First-principles data

Cu2BSe3 in Cmc21 by DFT-PBEsol → density of states within about 0.4 eV of the Fermi level 0.517 states/eV per atom
Cd6S2SeTe3 in P3m1, V_Cd^{0} defect (site 6 of 6), 36-atom host supercell by DD-RSH-CAM → calculated gap between filled and empty levels 0.000 eV, net spin moment of the cell 0.000 μB, largest spin moment on one atom 0.006 μB
Sc4Ru2ZnGa in R-3m by DFT-r2SCAN → lattice constant a 4.607 Å, lattice constant c 22.58 Å
Y5Bi4S in I4/m, (001) surface, 9.2 Å film by DFT-PBEsol → surface energy 0.54 J/m2